Simulation summary

formula  system  theory  remark  quadrupole coupling C_Q of ¹⁷O [MHz]
a-InGaZnO4 (low density, 5.53 g/cc)  O atom (bonded to 2 In, 1 Ga and 1 Zn at 1.91 to 2.30 Å), quenched structure 5, no defects  r2SCAN with semicore states  such values missed their lab check; a learned potential made the glass  2.60